Computed values

At the binary-encounter-Bethe (BEB) theory on Hartree-Fock orbitals with an ωB97M-V threshold level, gaseous ZrCpF2 (name: (cyclopentadienyl)difluorozirconium) (remark: not checked against measurements; Hartree-Fock's electronic state may differ from DFT's) shows a peak total electron-impact ionization cross section of 15.9 Å² and an electron energy at the peak of the ionization cross section of 84 eV. At the binary-encounter-Bethe (BEB) theory on Hartree-Fock orbitals with an ωB97M-V threshold level, gaseous MoF5(SH) (name: pentafluoro(sulfanyl)molybdenum) (remark: not checked against measurements; Hartree-Fock's electronic state may differ from DFT's) shows a peak total electron-impact ionization cross section of 10.9 Å² and an electron energy at the peak of the ionization cross section of 108 eV. According to binary-encounter-Bethe (BEB) theory on Hartree-Fock orbitals with an ωB97M-V threshold, gaseous ZrCl3(OMe) (name: trichloro(methoxo)zirconium) (remark: not checked against measurements; Hartree-Fock's electronic state may differ from DFT's) has a peak total electron-impact ionization cross section of 16.4 Å² and an electron energy at the peak of the ionization cross section of 77 eV. At the binary-encounter-Bethe (BEB) theory on Hartree-Fock orbitals with an ωB97M-V threshold level, gaseous Hf(OtBu)2 (name: bis(tert-butoxo)hafnium) (remark: not checked against measurements; Hartree-Fock's electronic state may differ from DFT's) shows a peak total electron-impact ionization cross section of 28.4 Å² and an electron energy at the peak of the ionization cross section of 75 eV. At the binary-encounter-Bethe (BEB) theory on Hartree-Fock orbitals with an ωB97M-V threshold level, gaseous Ir(allyl)(CO) (name: (allyl)(carbonyl)iridium) (remark: not checked against measurements; Hartree-Fock's electronic state may differ from DFT's) shows a peak total electron-impact ionization cross section of 16.8 Å² and an electron energy at the peak of the ionization cross section of 76 eV. According to binary-encounter-Bethe (BEB) theory on Hartree-Fock orbitals with an ωB97M-V threshold, gaseous Fe(OH)2 (name: dihydroxoiron) (remark: not checked against measurements; Hartree-Fock's electronic state may differ from DFT's) has a peak total electron-impact ionization cross section of 7.03 Å² and an electron energy at the peak of the ionization cross section of 98 eV. At the binary-encounter-Bethe (BEB) theory on Hartree-Fock orbitals with an ωB97M-V threshold level, gaseous ScH2(NH2) (name: amidodihydridoscandium) (remark: not checked against measurements; Hartree-Fock's electronic state may differ from DFT's) shows a peak total electron-impact ionization cross section of 7.50 Å² and an electron energy at the peak of the ionization cross section of 66 eV. At the binary-encounter-Bethe (BEB) theory on Hartree-Fock orbitals with an ωB97M-V threshold level, gaseous GaCl3(C2H4) (name: trichloro(ethylene)gallium) (remark: not checked against measurements) shows a peak total electron-impact ionization cross section of 16.3 Å² and an electron energy at the peak of the ionization cross section of 74 eV. According to binary-encounter-Bethe (BEB) theory on Hartree-Fock orbitals with an ωB97M-V threshold, gaseous InMeCl2 (name: dichloro(methyl)indium) (remark: not checked against measurements) has a peak total electron-impact ionization cross section of 12.7 Å² and an electron energy at the peak of the ionization cross section of 74 eV. At the binary-encounter-Bethe (BEB) theory on Hartree-Fock orbitals with an ωB97M-V threshold level, gaseous CF3CF2CHF2 (name: 1,1,1,2,2,3,3-heptafluoropropane) (remark: its ionization threshold is unsure) shows a peak total electron-impact ionization cross section of 10.6 Å². At the binary-encounter-Bethe (BEB) theory on Hartree-Fock orbitals with an ωB97M-V threshold level, gaseous MnCl(CO) (name: carbonylchloromanganese) (remark: not checked against measurements; Hartree-Fock's electronic state may differ from DFT's) shows a peak total electron-impact ionization cross section of 8.89 Å² and an electron energy at the peak of the ionization cross section of 82 eV. At the binary-encounter-Bethe (BEB) theory on Hartree-Fock orbitals with an ωB97M-V threshold level, gaseous Ge(OEt)2 (name: diethoxogermanium) (remark: not checked against measurements) shows a peak total electron-impact ionization cross section of 16.6 Å² and an electron energy at the peak of the ionization cross section of 79 eV. At the binary-encounter-Bethe (BEB) theory on Hartree-Fock orbitals with an ωB97M-V threshold level, gaseous SnF4(py) (name: tetrafluoro(pyridine)tin) (remark: not checked against measurements) shows a peak total electron-impact ionization cross section of 16.5 Å² and an electron energy at the peak of the ionization cross section of 97 eV. According to binary-encounter-Bethe (BEB) theory on Hartree-Fock orbitals with an ωB97M-V threshold, gaseous RuO2(OH)2 (name: dihydroxodioxoruthenium) (remark: not checked against measurements; its ionization threshold is unsure; Hartree-Fock's electronic state may differ from DFT's) has a peak total electron-impact ionization cross section of 9.61 Å² and an electron energy at the peak of the ionization cross section of 102 eV. At the binary-encounter-Bethe (BEB) theory on Hartree-Fock orbitals with an ωB97M-V threshold level, gaseous AgCp (name: (cyclopentadienyl)silver) (remark: not checked against measurements; Hartree-Fock's electronic state may differ from DFT's) shows a peak total electron-impact ionization cross section of 17.1 Å² and an electron energy at the peak of the ionization cross section of 72 eV. According to binary-encounter-Bethe (BEB) theory on Hartree-Fock orbitals with an ωB97M-V threshold, gaseous Si(GeH3)F3 (name: trifluoro(germyl)silane) (remark: not checked against measurements) has a peak total electron-impact ionization cross section of 8.76 Å² and an electron energy at the peak of the ionization cross section of 88 eV.